Calculated properties

Compound	Space group	Case	Theory	Result
magnesium orthogermanate	Fddd	-	rev-vdW-DF2	electron effective mass 0.34 m_0
Zr2IrP	P-1	-	DFT-PBEsol	DOS near E$_{F}$ (about ±0.4 eV) 0.705 states/eV per atom
Ni$_{5}$Cu$_{2}$	C2/m	-	PET-OMat-S (machine-learned potential)	θ$_{D}$ from elastic constants 446.4 K
ScRhPtZn	F-43m	(110)-oriented surface, t$_{film}$ = 8.8 Å	DFT-PBEsol	surface energy σ 1.67 J m-2